Calculated properties

gaseous CH2SiH3 (name: silylmethyl radical) was studied in binary-encounter-Bethe (BEB) theory on G0W0 levels//ωB97X-D3(BJ) (remark: not checked against measurements), where its total electron-impact ionization cross section at 10 eV equals 0.0314 Å², its total electron-impact ionization cross section at 12 eV equals 0.191 Å², its total electron-impact ionization cross section at 15 eV equals 1.10 Å², its total electron-impact ionization cross section at 20 eV equals 2.98 Å², its total electron-impact ionization cross section at 30 eV equals 5.55 Å² and its total electron-impact ionization cross section at 50 eV equals 7.26 Å².
Within binary-encounter-Bethe (BEB) theory on G0W0 levels//ωB97X-D3(BJ), gaseous iPr-fmd (name: the neutral radical of the N,N'-diisopropylformamidinato ligand) (remark: not checked against measurements) is found to have a total electron-impact ionization cross section at 10 eV of 0.0567 Å², a total electron-impact ionization cross section at 12 eV of 0.612 Å², a total electron-impact ionization cross section at 15 eV of 2.75 Å², a total electron-impact ionization cross section at 20 eV of 7.99 Å², a total electron-impact ionization cross section at 30 eV of 15.8 Å² and a total electron-impact ionization cross section at 50 eV of 22.4 Å².
Within binary-encounter-Bethe (BEB) theory on G0W0 levels//ωB97X-D3(BJ), gaseous InBr3(PMe3) (name: tribromo(trimethylphosphine)indium) (remark: not checked against measurements) is found to have a total electron-impact ionization cross section at 10 eV of 0.0555 Å², a total electron-impact ionization cross section at 12 eV of 2.33 Å², a total electron-impact ionization cross section at 15 eV of 6.61 Å², a total electron-impact ionization cross section at 20 eV of 13.7 Å², a total electron-impact ionization cross section at 30 eV of 22.8 Å² and a total electron-impact ionization cross section at 50 eV of 29.3 Å².
gaseous TaS2 (name: tantalum disulfide) was studied in binary-encounter-Bethe (BEB) theory on G0W0 levels//ωB97X-D3(BJ) (remark: not checked against measurements), where its total electron-impact ionization cross section at 10 eV equals 0.401 Å², its total electron-impact ionization cross section at 12 eV equals 2.13 Å², its total electron-impact ionization cross section at 15 eV equals 5.01 Å², its total electron-impact ionization cross section at 20 eV equals 8.44 Å², its total electron-impact ionization cross section at 30 eV equals 12.4 Å² and its total electron-impact ionization cross section at 50 eV equals 14.4 Å².
Within binary-encounter-Bethe (BEB) theory on G0W0 levels//ωB97X-D3(BJ), gaseous ScH(OiPr)2 (name: hydridodiisopropoxoscandium) (remark: not checked against measurements) is found to have a total electron-impact ionization cross section at 10 eV of 0.139 Å², a total electron-impact ionization cross section at 12 eV of 1.12 Å², a total electron-impact ionization cross section at 15 eV of 3.58 Å², a total electron-impact ionization cross section at 20 eV of 9.19 Å², a total electron-impact ionization cross section at 30 eV of 17.2 Å² and a total electron-impact ionization cross section at 50 eV of 23.8 Å².
gaseous HfMe4 (name: tetramethylhafnium) was studied in binary-encounter-Bethe (BEB) theory on G0W0 levels//ωB97X-D3(BJ) (remark: not checked against measurements), where its total electron-impact ionization cross section at 10 eV equals 0.148 Å², its total electron-impact ionization cross section at 12 eV equals 1.16 Å², its total electron-impact ionization cross section at 15 eV equals 3.47 Å², its total electron-impact ionization cross section at 20 eV equals 8.03 Å², its total electron-impact ionization cross section at 30 eV equals 14.0 Å² and its total electron-impact ionization cross section at 50 eV equals 18.2 Å².
gaseous SiH2(NHtBu)2 (name: bis(tert-butylamino)silane (BTBAS)) was studied in binary-encounter-Bethe (BEB) theory on G0W0 levels//ωB97X-D3(BJ) (remark: not checked against measurements), where its total electron-impact ionization cross section at 10 eV equals 0.336 Å², its total electron-impact ionization cross section at 12 eV equals 1.03 Å², its total electron-impact ionization cross section at 15 eV equals 4.24 Å², its total electron-impact ionization cross section at 20 eV equals 11.7 Å², its total electron-impact ionization cross section at 30 eV equals 22.5 Å² and its total electron-impact ionization cross section at 50 eV equals 31.0 Å².
Within binary-encounter-Bethe (BEB) theory on G0W0 levels//ωB97X-D3(BJ), gaseous SiCl3(NH3) (name: amminetrichlorosilicon) (remark: not checked against measurements) is found to have a total electron-impact ionization cross section at 10 eV of 0.241 Å², a total electron-impact ionization cross section at 12 eV of 0.700 Å², a total electron-impact ionization cross section at 15 eV of 3.02 Å², a total electron-impact ionization cross section at 20 eV of 7.13 Å², a total electron-impact ionization cross section at 30 eV of 12.6 Å² and a total electron-impact ionization cross section at 50 eV of 16.7 Å².
Within binary-encounter-Bethe (BEB) theory on G0W0 levels//ωB97X-D3(BJ), gaseous B(NMe2) (name: (dimethylamido)boron) (remark: not checked against measurements) is found to have a total electron-impact ionization cross section at 10 eV of 0.281 Å², a total electron-impact ionization cross section at 12 eV of 0.851 Å², a total electron-impact ionization cross section at 15 eV of 1.74 Å², a total electron-impact ionization cross section at 20 eV of 3.83 Å², a total electron-impact ionization cross section at 30 eV of 7.00 Å² and a total electron-impact ionization cross section at 50 eV of 9.58 Å².
gaseous CF2I (name: difluoroiodomethyl radical) was studied in binary-encounter-Bethe (BEB) theory on G0W0 levels//ωB97X-D3(BJ) (remark: not checked against measurements), where its total electron-impact ionization cross section at 10 eV equals 0.0336 Å², its total electron-impact ionization cross section at 12 eV equals 0.512 Å², its total electron-impact ionization cross section at 15 eV equals 1.57 Å², its total electron-impact ionization cross section at 20 eV equals 3.27 Å², its total electron-impact ionization cross section at 30 eV equals 5.92 Å² and its total electron-impact ionization cross section at 50 eV equals 8.15 Å².
Within binary-encounter-Bethe (BEB) theory on G0W0 levels//ωB97X-D3(BJ), gaseous MgCl(NHtBu) (name: (tert-butylamido)chloromagnesium) (remark: not checked against measurements) is found to have a total electron-impact ionization cross section at 10 eV of 0.299 Å², a total electron-impact ionization cross section at 12 eV of 0.911 Å², a total electron-impact ionization cross section at 15 eV of 3.32 Å², a total electron-impact ionization cross section at 20 eV of 8.08 Å², a total electron-impact ionization cross section at 30 eV of 14.6 Å² and a total electron-impact ionization cross section at 50 eV of 19.6 Å².
Within binary-encounter-Bethe (BEB) theory on G0W0 levels//ωB97X-D3(BJ), gaseous Fe(PF3)3 (name: tris(trifluorophosphine)iron) (remark: not checked against measurements) is found to have a total electron-impact ionization cross section at 10 eV of 0.313 Å², a total electron-impact ionization cross section at 12 eV of 0.810 Å², a total electron-impact ionization cross section at 15 eV of 1.70 Å², a total electron-impact ionization cross section at 20 eV of 4.42 Å², a total electron-impact ionization cross section at 30 eV of 10.9 Å² and a total electron-impact ionization cross section at 50 eV of 17.9 Å².
gaseous InCl2(NHtBu) (name: (tert-butylamido)dichloroindium) was studied in binary-encounter-Bethe (BEB) theory on G0W0 levels//ωB97X-D3(BJ) (remark: not checked against measurements), where its total electron-impact ionization cross section at 10 eV equals 0.0852 Å², its total electron-impact ionization cross section at 12 eV equals 0.546 Å², its total electron-impact ionization cross section at 15 eV equals 3.29 Å², its total electron-impact ionization cross section at 20 eV equals 8.92 Å², its total electron-impact ionization cross section at 30 eV equals 16.7 Å² and its total electron-impact ionization cross section at 50 eV equals 23.2 Å².
gaseous cyclopentanone was studied in binary-encounter-Bethe (BEB) theory on G0W0 levels//ωB97X-D3(BJ) (remark: not checked against measurements), where its total electron-impact ionization cross section at 10 eV equals 0.0402 Å², its total electron-impact ionization cross section at 12 eV equals 0.241 Å², its total electron-impact ionization cross section at 15 eV equals 1.32 Å², its total electron-impact ionization cross section at 20 eV equals 4.26 Å², its total electron-impact ionization cross section at 30 eV equals 8.93 Å² and its total electron-impact ionization cross section at 50 eV equals 13.0 Å².
Within binary-encounter-Bethe (BEB) theory on G0W0 levels//ωB97X-D3(BJ), gaseous FeI(CO)3 (name: tricarbonyliodoiron) (remark: not checked against measurements; a ground state's spin is unsure) is found to have a total electron-impact ionization cross section at 10 eV of 0.521 Å², a total electron-impact ionization cross section at 12 eV of 1.74 Å², a total electron-impact ionization cross section at 15 eV of 3.42 Å², a total electron-impact ionization cross section at 20 eV of 6.43 Å², a total electron-impact ionization cross section at 30 eV of 11.6 Å² and a total electron-impact ionization cross section at 50 eV of 16.2 Å².
Within binary-encounter-Bethe (BEB) theory on G0W0 levels//ωB97X-D3(BJ), gaseous CoBr(CO)2 (name: bromodicarbonylcobalt) (remark: not checked against measurements) is found to have a total electron-impact ionization cross section at 10 eV of 0.208 Å², a total electron-impact ionization cross section at 12 eV of 1.08 Å², a total electron-impact ionization cross section at 15 eV of 2.47 Å², a total electron-impact ionization cross section at 20 eV of 4.73 Å², a total electron-impact ionization cross section at 30 eV of 8.62 Å² and a total electron-impact ionization cross section at 50 eV of 12.2 Å².